Computed values

r2SCAN with HSE06 band edges run on Cu3VTe3S in R3m, V vacancy (remark: further charges may be stable) finished: no. of unpaired e⁻ (charge -1) = 2, no. of unpaired e⁻ (charge -2) = 1